Calculated properties

Si at the Zn position in indium gallium zinc oxide (ZnInGaO4) [No. 160] (ordered model, charge +2, no free-carrier scattering, averaged over directions) was studied in r²SCAN + T-matrix and Boltzmann transport (remark: this method missed its lab check on dopants that give free carriers; the defect's scattering is probably a little low; the real, disordered material conducts heat much less well), where its threshold defect concentration (lowering the lattice thermal conductivity at 300 K by 10%) equals 1.9e+19 cm⁻³ and its threshold defect concentration (lowering the lattice thermal conductivity at 300 K by 50%) equals 4.5e+20 cm⁻³. Within PBE0-D3(BJ)/SMD//B3LYP-D4, the aqueous cleavage of the Hf-O bond of Hf(OH)3-OTi(OH)3 (a cluster model of doped or mixed HfO2) by HCl (3 further explicit waters, etchant at 1 mol/L, its parts already together, a path on which the metal first binds the new group) (remark: this method missed its lab check; the metal has fewer neighbors than in many solids, so may react far more easily than its film; the metal may hold too few waters; ωB97M-V's barriers on metals are below measured ones; forms with a further bridge, which can be much lower, were left out) is found to have a Gibbs energy barrier at 25 °C (largest rise from the reactants or any minimum reached first) of 72.6 kJ/mol and a log10 of the Eyring rate per bond in s⁻¹ (25 °C, 1 mol/L of preassociated etchant) of 0.1. C6* (ring) → C6* (chain) on Ir(211) (chain-C6: a chain of bare carbon atoms, ring-C6: a ring of bare carbon atoms) was studied in rev-vdW-DF2 (remark: not checked against measurements), where its reaction energy (each species adsorbed separately) equals -1.35 eV. a vacuum-separated HfO2 (010) slab containing 6 cation planes and constructed from the non-centrosymmetric orthorhombic structure (space group Pca2_1) (polar axis c, at -3% biaxial strain, bare) was studied in r²SCAN+rVV10 (remark: not checked against measurements), where its mean bond length of O bound to 2 cations (at the surface) equals 2.01 Å, its mean Bader charge of O bound to 2 cations (at the surface) equals -1.27 e, its mean bond length of O bound to 3 cations (at the surface) equals 2.07 Å, its mean Bader charge of O bound to 3 cations (at the surface) equals -1.30 e, its mean bond length of O bound to 4 cations (at the surface) equals 2.18 Å and its mean Bader charge of O bound to 4 cations (at the surface) equals -1.33 e. CO2 adsorbed on AlN(0001) with NH2 on 3/4 of the top Al atoms and NH3 on the remaining 1/4 (coverage 1.00 per nm², intact) was studied in r²SCAN+rVV10 (remark: the slab has an unscreened polarization field; at best metastable, as a reacted form is lower in r2SCAN+rVV10), where its net Bader charge on the adsorbate equals -0.02 e and its vacuum level shift on adsorption equals 0.04 eV. Within DFT (PBEsol), Y3Ni6Ga2 [No. 229] (r2SCAN structure) is found to have a mean Fermi velocity of 2.24 ×10⁵ m/s. thermal atomic layer deposition of NiSi on the Ni/Si-terminated NiSi(111) surface using Ni(iPr-DAD)2 followed by SiH3N(CH3)2 (doses: 10 Pa for 2 s then 100 Pa for 10 s, with 5 s purges, iPr-dad: 1,4-diisopropyl-1,4-diazabutadiene) was studied in a mean-field microkinetic model on RPBE//rev-vdW-DF2 (worse than guessing on published processes) (remark: this model missed its lab check; growth from the precursor alone may be false; the model has no sink for the precursor's carbon, so any that stays limits growth; no growth of NiSi, with solid SiC favoured; that may be false, as this functional puts deposition too far uphill; not yet steady), where its net Ni growth per cycle (100 °C) equals 0.00 atoms/nm² and its net Si growth per cycle (100 °C) equals 0.00 atoms/nm². Within detailed balance with unit sticking on RPBE//rev-vdW-DF2, CH3CN on Al/Co-terminated CoAl(110) (remark: the same calculation in rev-vdW-DF2 missed its lab check on binding energies) is found to have a log10 of the desorption rate constant in s⁻¹ (200 °C) of 5.4, a log10 of the desorption rate constant in s⁻¹ (300 °C) of 7.4 and a log10 of the desorption rate constant in s⁻¹ (400 °C) of 8.8. an isolated pair of neutral Mg and Ir atoms (lowest electronic state found, head-on collision, by centre-of-mass energy) was studied in scalar-relativistic MP2 (remark: not checked against measurements; lacks spin-orbit coupling, which matters here; less sure, as one determinant describes the pair poorly), where its distance of closest approach (at 1 eV) equals 1.889 Å and its distance of closest approach (at 3 eV) equals 1.730 Å. Within PBEsol on r²SCAN+rVV10 geometries, interstitial H in the +1 charge state bonded to N at a (10-10) 180° domain wall in wurtzite-phase GaN (the zigzag inversion boundary IDB*, charge +1, one defect per 99 Å² of wall, wall moving held flat) (remark: not checked against measurements; uncorrected for its images' field, which can attract the wall) is found to have a barrier for the wall to step through the defect (easier direction) of 2.575 eV, a barrier for the wall to step through the defect (harder direction) of 3.240 eV, a highest overall climb for the wall to pass the defect (easier direction) of 3.910 eV and a highest overall climb for the wall to pass the defect (harder direction) of 3.974 eV. the Hf_Zr point defect in Pca21-Hf0.5Zr0.5O2, located at the 90° domain wall (head-to-tail configuration, wall plane (011)) (a twin that exchanges b and c, by the operation (a,c,b), cations ordered in planes that alternate along a, charge 0, defect at (0.5, 0.5, 0) of the non-polar parent's cell, one defect per 75 Å² of wall, wall moving with oxygen staying in its cation tetrahedron) was studied in r²SCAN on r²SCAN+rVV10 geometries (remark: not checked against measurements), where its barrier for the wall to step through the defect (easier direction) equals 0.034 eV, its barrier for the wall to step through the defect (harder direction) equals 0.076 eV, its highest overall climb for the wall to pass the defect (easier direction) equals 0.087 eV, its highest overall climb for the wall to pass the defect (harder direction) equals 0.087 eV and its barrier for the same area of wall without the defect equals 0.054 eV. the gas-phase reaction Mo(OtBu)6 → Mo(OH)(OtBu)5 + Me2C=CH2 was studied in PBE0-D3(BJ) (remark: not checked against measurements), where its activation enthalpy at 298 K (one step) equals 187.5 kJ/mol and its activation entropy at 298 K and 1 bar (one step) equals 5 J/(mol K).